dissociation of adsorbed CH3CH2I into adsorbed CH2CH2I and H on Mo(110) with 1.7 preadsorbed ethylbenzene molecules per nm², 1.75 nm² cell, PhEt: ethylbenzene by rev-vdW-DF2 (remark: this method missed its lab check on clean surfaces' barriers; the layer rearranges into a higher form than its reference, and a lower one may exist; the search may have missed a lower arrangement of the layer; any barrier to entering the layer is left out; the saddle is mainly another motion than the bond's breaking; a reactant or product has no intact minimum; further bonds break past the saddle) => TS energy vs. gas-phase reactant -1.03 eV
adsorbate-free β-phase Ga2O3(010), ordered monolayer of the phosphonic acid C18H39O3P (R-PO(OH)2 → RPO3H* + H*, R = octadecyl, H* on a surface anion) by BEEF-vdW on rev-vdW-DF2 geometries (remark: this kind of calculation missed its lab check; at one density or more, protons moved, so the layer isn't quite the equation's product; at one density or more, includes a rearrangement of the surface) => most favourable monolayer density in terms of energy per molecule (of 1.46, 2.91 and 4.37) 1.46 molecules/nm²
reaction Ti(N(CH3)2)2Cl2* → Ti(N(CH3)2)Cl2* + N(CH3)2* on Al-terminated Al3Ti(110) precovered with 7.1 CH3 per nm², 1.4 nm² cell by harmonic transition-state theory on optB88-vdW//rev-vdW-DF2 (remark: the same calculation in rev-vdW-DF2 missed its lab check on clean surfaces' barriers; the layer has a lower arrangement that the search missed; the layer rearranges into a higher form than its reference, and a lower one may exist; the search may have missed a lower arrangement of the layer; the layer is metastable; only an estimate, as no saddle converged; may be too fast, as any rise to the separated fragments isn't counted) => log10 of the unblocked reaction probability per gas-surface encounter at 300 °C (no blocking by the layer) -30.9
initially unpassivated silicon (111), 2×2 adatom model with rest atoms, after adsorbing 1.3 iodine atoms per nm², 1.53 nm² cell by HSE06//r2SCAN+rVV10 (remark: a rebuilt layer, which a real surface needn't reach; r2SCAN+rVV10 missed its lab check on level shifts) => modification-induced vacuum level shift, measured against the potential deep inside the slab 0.14 eV
B diffusion along the Σ5 (210)[001] symmetric tilt grain boundary in fcc Cu by r2SCAN meta-GGA (remark: this method missed its lab check; may depend on the cell's width) => Q ∥ [1-20] (incl. any defect formation) 1.45 eV, activation energy in the easiest direction minus the bulk value 0.06 eV, segregation-corrected activation energy difference, Qgb + E_seg − Q_bulk (easiest direction) -1.55 eV
amorphous oxide of In and Ga in the atomic ratio 2:1, O atom (neighbours Ga at 1.91 Å (which has 4 O), Ga at 1.97 Å (5 O), In at 2.23 Å (5 O), In at 2.26 Å (5 O); 2.9 Å from the defect) at an O vacancy (charge +2; the missing O was bonded to 2 In and 1 Ga; nearest metals Ga at 1.8 Å, In at 2.5 Å, In at 2.6 Å, In at 2.9 Å and In at 3.4 Å) by r2SCAN with half a core hole (remark: such values missed their lab check; a learned potential made the glass; includes a lasting rearrangement of the glass) => O K-edge XAS onset shift vs. the same atom in the defect-free structure -0.23 eV, change in oxygen K-edge X-ray absorption centroid energy from that of the same atom without the defect 0.10 eV
amorphous SiO2 (4.1 OH/nm²), etch step (*O)2Si(OH)2 + HF(g) + NH3(g) → (*O)SiF(OH)2 + *OH + NH3(g) (HF breaking the Si-O back bond, with NH3 as the proton's relay), at a site where one Si atom starts bonded to O at 1.60, O at 1.63, O at 1.64, O at 1.64 Å, 1.45 nm² cell by r2SCAN+rVV10 (remark: this method missed its lab check on barriers; a better way to the gas may need less; a higher saddle may lie on the way; one patch of a glass that a learned potential made; one site of one small amorphous model; the saddle covers only a later part of the step; the surface is metastable, as it has a lower form) => overall energy barrier, desorption included (largest energy rise from any state to any later state) 1.26 eV
amorphous In-Ga-Zn-O (In:Ga:Zn = 1:3:6), O atom (of those within 4 Å) whose 1s level changes most at an O vacancy (charge +2) by LAK on r2SCAN geometries (remark: such values missed their lab check; a learned potential made the glass; some sites aren't minima in HSE06; most sites include a lasting rearrangement of the glass) => mean absolute nuclear quadrupole coupling constant C_Q of oxygen-17 across the 3 sites bonded to 1 gallium and 2 zinc neighbours 4.09 MHz, mean absolute nuclear quadrupole coupling constant C_Q of oxygen-17 across the 6 sites bonded to 1 gallium and 3 zinc neighbours 2.45 MHz, ¹⁷O quadrupole coupling constant magnitude C_Q averaged over the 4 sites where the ¹⁷O bonds to 1 In, 1 Ga and 1 Zn 4.36 MHz, ¹⁷O quadrupole coupling constant magnitude C_Q averaged over the 7 sites where the ¹⁷O bonds to 1 In, 1 Ga and 2 Zn 2.51 MHz, mean absolute nuclear quadrupole coupling constant C_Q of oxygen-17 across the 3 sites bonded to 1 indium and 3 zinc neighbours 2.07 MHz, ¹⁷O NQCC magnitude abs(C_Q), averaged over the 3 sites where it is bonded to 4 Zn 2.39 MHz
reaction Ru(tmm)(CO)3(g) + Al(CH3)3(g) → RuAl(s) + 2 CH3CCH(g) + 3 CO(g) + 3/2 H2(g) + CH4(g), tmm: trimethylenemethane by RPBE//rev-vdW-DF2 (remark: this method missed its lab check, putting depositions too far uphill) => E_elec(products) − E_elec(reactants) 3.92 eV, Gibbs free energy of reaction at 200 °C and 1 bar partial pressure of each gas -0.10 eV, Gibbs free energy of reaction at 300 °C and 1 bar partial pressure of each gas -0.84 eV, Gibbs free energy of reaction at 400 °C and 1 bar partial pressure of each gas -1.56 eV
wurtzite GaN (space group P6_3mc, no. 186), defect pair of a sulfur substitutional on nitrogen and the nitrogen vacancy, net spin 1 μB at charge +1 and 0 μB at charge 0 by HISS + one-dimensional multiphonon theory with HSE06 coupling (remark: such values missed their lab check badly, and real capture can be far faster) => electron trapping cross-section at 300 K, direct multiphonon mechanism, trap charge +1 before capture 8.8e-15 cm²
anation of aqueous [InI(H2O)5]²⁺ by I⁻ yielding [InI2(H2O)4]⁺ + H2O by PBE0-D3(BJ)/SMD//B3LYP-D4 with no outer waters (remark: the same calculation in ωB97M-V/SMD missed its lab check; the method's mean absolute error on like measurements is 10.0 log units) => decadic logarithm of the complexation constant at 25 °C 8.5
an adatom of Cl on free-standing monolayer 2H-WTe2 by r2SCAN+rVV10+SOC (remark: a carrier spreads over the cell; such values missed their lab check) => (+1/0) thermodynamic transition level above the valence band edge -0.32 eV, (+1/0) thermodynamic transition level below the conduction band edge 1.18 eV, ε(+1/0) vs. vacuum -4.91 eV, (0/−1) thermodynamic transition level above the valence band edge 0.31 eV, (0/−1) thermodynamic transition level below the conduction band edge 0.55 eV, ε(0/-1) vs. vacuum -4.28 eV
an O vacancy with added 2 F near the interface of amorphous La2O3 on amorphous HfO2, 0.5 Å into the amorphous HfO2 from interface 1 by TASK (remark: one site in one model; one charge is only metastable; the glass itself may hold the carrier; includes a wider rearrangement of the stack; involves a charge at which the stack's own anions bond to each other; its depth differs with its charge; the same calculation in HSE06 missed its lab check) => defect level (+4/+3) above EV of a-La2O3 -0.33 eV
amorphous oxide of In and Zn in the atomic ratio 1:3, O atom (bonded to 2 In and 2 Zn; 3.79 Å from the defect) at an O vacancy holding one H (charge +1; as H on metal; the missing O was bonded to 1 In and 3 Zn; nearest metals Zn at 2.0 Å, Zn at 2.1 Å, In at 2.4 Å, Zn at 2.8 Å and Zn at 3.4 Å) by r2SCAN meta-GGA (remark: such values missed their lab check; a learned potential made the glass) => ¹⁷O NMR quadrupolar coupling parameter C_Q 1.18 MHz, ηQ 0.16
hexagonal La2O3, defect pair of a fluorine substitutional on oxygen and a zirconium substitutional on lanthanum, charge 0, on the O site with 6 La at 2.73 Å, atom: Zr with 5 O at 2.06 to 2.25 Å, part of the defect by PBEsol ΔSCF on r2SCAN geometries (remark: such values missed their lab check, which had only other elements) => Zr 3d core-level shift with respect to Zr_La in the +1 charge state -1.45 eV
gaseous W(NtBu)2, name: bis(tert-butylimido)tungsten by binary-encounter-Bethe (BEB) theory on G0W0 levels//ωB97X-D3(BJ) (remark: not checked against measurements; spin-contaminated) => maximum total electron-impact ionization cross section 34.6 Å², incident electron energy at maximum ionization cross section 70 eV